When aluminum on the indium site with added fluorine near the interface of a-HfO2 on a-In2O3 (distance from interface 1 into the amorphous In2O3: 6.7 Å) is calculated with HSE06 (remark: one site in one model; includes a wider rearrangement of the stack; not checked against measurements), the binding energy relative to interstitial F 5.8 Å into amorphous In2O3, bound positive, Fermi level at the amorphous In2O3 valence band edge is 4.55 eV, the binding energy of F relative to interstitial F at 5.8 Å into the amorphous In2O3, positive for bound, E_F at the a-In2O3 midgap is 1.50 eV and the fluorine binding energy with respect to interstitial F 5.8 Å into amorphous In2O3 (positive = bound), Fermi level at the conduction-band minimum of amorphous In2O3 is -0.16 eV.
We ran CCSD(T)//ωB97X-D3(BJ) on the gas-phase ligand exchange RhCl3 + Si(CH3)3(N(CH3)2) → Rh(N(CH3)2)Cl2 + SiCl(CH3)3 (remark: not checked against measurements; a ground state's spin is unsure) and found that its H(products) − H(reactants) at 298 K is -75.3 kJ mol⁻¹.
When Ni migration by the vacancy mechanism in MoC in P-6m2 (on Mo's site, paired with a vacancy of Mo) is calculated with optB86b-vdW on r2SCAN geometries (remark: the same calculation in r2SCAN missed its lab check), the Q at fixed vacancy concentration is 2.45 eV.
We ran HISS on interstitial Si near the interface of HfO2/SiO2 on Si(001) (2.2 Å into the amorphous SiO2 from interface 2, the first interface of SiO2 with HfO2, bonded to 4 O at charge +2, bonded to 2 O at charge 0, Fermi level at the VBM of Si, against Si) (remark: one site in one model; its depth differs with its charge; not checked against measurements) and found that its formation energy (q = +1) is 1.75 eV.
We ran r2SCAN+rVV10//rev-vdW-DF2 on SiH3SiH2SiH2 adsorbed on Si-terminated tetragonal MoSi2(112) precovered with 8.1 Cl per nm² (1.24 nm² cell) (remark: the same calculation in rev-vdW-DF2 missed its lab check on clean surfaces; the surface itself rearranges; the layer rearranges into a higher form than its reference, and a lower one may exist; the layer has a lower arrangement that the search missed; may include a further rebuilding of the surface) and found that its formation energy referenced to gas-phase SiH4 and H2 is 0.28 eV and its change in adsorption energy relative to the clean surface (positive = weaker binding) is 1.33 eV.
When the point defect Re(Ga) in InGaZnO4 (IGZO) in P2/m, #10 (Ga and Zn ordered in rows, charge +2, spin 1, about Cs symmetry, nucleus: In with 6 O at 2.15 to 2.31 Å, 3.69 Å from the atom with the most spin) is calculated with HSE06 (remark: the isotropic part lacks core polarization), the ¹¹⁵In HFC tensor principal value closest to zero is 20.7 MHz, the intermediate-magnitude principal value of the ¹¹⁵In hyperfine tensor is 21.0 MHz and the largest-magnitude principal component of the indium-115 hyperfine interaction is 26.7 MHz.
When a nearest-neighbor V(Si)–H(i) pair in beta-silicon nitride (spin-polarized, total moment 0 μB at charge state +1 and 1 μB at charge state 0, not the lowest-energy structure but a metastable one at charge state 0) is calculated with HISS (remark: the same atoms are lower as another defect), the mass-weighted structural difference ΔQ = (Σ m_i ΔR_i²)^½ between charge states +1 and 0 is 1.63 amu^½ Å and the maximum ionic displacement between the +1 and 0 charge states is 0.31 Å.
When sigma-5 (310)[001] symmetric tilt grain boundary in fcc Cu with Ar impurity (solute on the Cu site 1.1 Å away from the interface plane, boundary area of 0.81 nm² per solute atom) is calculated with r2SCAN (remark: this method missed its lab check), the energy of the segregated solute minus that of the solute on a substitutional site in bulk Cu is -1.41 eV.
When interstitial O in stibnite Sb2S3 in Pnma is calculated with r2SCAN+rVV10 with HSE06 band edges (remark: a lower state may be missing), the no-phonon line energy for electron trapping by the defect in charge state +4 is 1.01 eV.
When the Pd_Ta defect 1.3 Å beneath the Al-terminated (110) surface of Al3Ta is calculated with BEEF-vdW on rescaled rev-vdW-DF2 geometries (remark: the same calculation in rev-vdW-DF2 missed its lab check on pure metals), the substitution energy E_sub (Pd on the Ta site, elemental solid reference states) is 0.13 eV and the solute segregation energy (zero at the corresponding site 4.0 Å deep, negative where this site is more stable) is 0.07 eV.
We ran r2SCAN on one H atom captured by the Si monovacancy in CoSi (cobalt monosilicide) in P213, #198 (H in 3-fold Co coordination) (remark: rough, from a coarse k-mesh) and found that its relaxation volume ΔV_rel is -1.3 Å³.
We ran rev-vdW-DF2 on CH3CH2OH(ads) → CH2CH2OH(ads) + H(ads) on Mo(110) at a CO precoverage of 10.7 nm⁻² (supercell area of 1.12 nm²) (remark: the barrier may be too high, as the path starts above the reactants' lowest state) and found that its d_TS(C-H), breaking bond is 1.59 Å, its TS imaginary mode frequency with a frozen slab (absolute value) is 656 cm-1, its Bader charge on the adsorbate in the transition state (net) is -0.24 e and its zero-point energy contribution to the forward activation barrier is -0.17 eV.
We ran HSE06 on a nearest-neighbor N(i)–N(i) pair in 4H-silicon carbide in P63mc, #186 (lowest-energy structure taken separately for each charge) (remark: not checked against measurements) and found that its ΔE^f (q = 0, hydrostatic, ΔV/V_0 = -1.5%) is 403 meV, its ΔE^f (q = 0, hydrostatic, ΔV/V_0 = +1.5%) is -392 meV, its strain-induced shift in formation energy under -2% in-plane biaxial strain on (001), charge state q = 0 is 1000 meV, its strain-induced shift in formation energy for the lowest-energy defect orientation, uniaxial stress along [100], -1% strain, q = 0 is 89 meV and its strain-induced shift in formation energy for the lowest-energy defect orientation, uniaxial stress along [100], +1% strain, q = 0 is -391 meV.
When the gas-phase reaction CoCp(CO)2 + Si(OH)(OSiH3)3 → Co(OH)(CO)2 + Si(OSiH3)3(cyclo[CHCHCHCHCH]) (second reactant: a molecular model of a lone silanol; surface modeled: silica) is calculated with PW6B95-D3(BJ)//ωB97X-D3(BJ) (remark: not checked against measurements; another of the model's groups binds in the highest saddle, which may lie too low), the enthalpy of activation at 298 K (singlet pathway, from separated reactants) is 243.8 kJ mol⁻¹.
When the reaction Rh(cod)(Cp)* → Rh(cod)* + (Cp)* on Rh(111) precovered with 7.6 CO per nm² (1.57 nm² cell, cod: 1,5-cyclooctadiene) is calculated with optB88-vdW//rev-vdW-DF2 (remark: the same calculation in rev-vdW-DF2 missed its lab check on clean surfaces' barriers; the path may rise further; any barrier to entering the layer is left out; only an estimate, as no saddle converged), the transition-state energy referenced to the vapour-phase reactant is -2.12 eV.
When a surface Hf atom (bonded to 6 O, and to N of the adsorbate; 1.9 Å below the adsorbate-free surface's top heavy atom) beside intact adsorbed Hf(NMe2)4 on hydroxyl-covered m-HfO2(-111) with terminal OH at 2.3/nm², bridging OH at 2.3/nm² and H2O at 2.3/nm² (coverage = 0.76/nm2) is calculated with HSE06 ΔSCF on r2SCAN+rVV10 geometries (remark: its lab check passed, but had no case like this; at best metastable, as a reacted form is lower; a bond of the surface opens; less sure for a transition metal in a compound), the ΔBE(Hf 4f7/2) vs. the substrate peak is 0.11 eV.